DFT results

At the r2SCAN+rVV10 level, amorphous Zn74Al18Sn8 oxide (remark: a learned potential made the glass; this method failed its lab check; its conductivities tend to be low) shows a Allen-Feldman thermal conductivity (600 K) of 0.821 W/(m K).